Calculated properties

[rev-vdW-DF2] Zr(cyclo[CCHCHCHCH])CpCl2 adsorbed on Al-terminated D023-ZrAl3(110): d_min(Zr–Al), adsorbate Zr to surface Al = 3.02 angstrom, minimum Zr(ads)-Zr(surf) bond distance = 3.42 angstrom, d_min(C–Al), adsorbate C to surface Al = 2.05 angstrom, d_min(Cl–Al), adsorbate Cl to surface Al = 2.29 angstrom, longest zirconium-carbon bond length in the adsorbate = 2.59 angstrom, largest C-C bond length inside the adsorbate = 1.49 angstrom